1. chlorine interstitial (Cl_i) in a-InGaZnO4 quenched at a rate of 270 K/ps, charge -1, as a chloride ion, with Cl bonded to In at 2.48 Å, In at 2.90 Å: r2SCAN meta-GGA (remark: a learned potential made the glass) harmonic frequency of the defect's highest localized mode with the host clamped 262 cm-1, q_Bader of that Cl -0.67 e